LaCr3As3 [Pnma] by r2SCAN+rVV10 => mean atomic volume 19.5 Å³ per atom
InCr2W2O3F9 [R32] by r2SCAN+U => weak magnetic polarization (μ0M) 58.8 mT
NbCrSn4(010) [F222] by r2SCAN => surface energy per unit area 0.87 J/m²
Mg2Cr3MoTe8 [R-3m] by r2SCAN+rVV10 => net magnetization 0.86 μB per atom
Pb2TcO4 [P42/mbc] by r2SCAN => G-modulus 14 GPa, Young's modulus 38 GPa
BaFe2GeSe6 [P-1] by r2SCAN => largest atom-resolved magnetic moment 3.22 μ_B, magnetic polarization J 0.00 T, energy by which FM order is favored over the best competing order -187 meV per magnetic atom
zinc-blende aluminum monophosphide by LAK => G-modulus 57 GPa, Young's modulus 140 GPa
CrHfTiO7 [C2] by r2SCAN+rVV10 => net magnetization 0.00 μB per atom
Cu2SiO4 [I-42m] by HSE06 => theoretical band-gap energy 3.51 eV
YMo5 [Cmcm] by r2SCAN => largest atom-resolved magnetic moment 0.15 μ_B, magnetic polarization J 0.00 T, magnitude of the spin polarisation P at the Fermi energy 2 %, energy by which FM order is favored over the best competing order 4 meV per magnetic atom
YFe3Si2(21-31) [P6/mmm] by r2SCAN => surface energy per unit area 1.98 J/m²
Sc4ZrO2N4 [C2/m] by r2SCAN => mass density 4.37 g/cm3, cohesive energy of the solid 6.69 eV per atom